When the (001) surface of PdNiGeSi [P21/m] (6.0 Å film) is calculated with r²SCAN+rVV10, the surface formation energy is 1.6 J m⁻².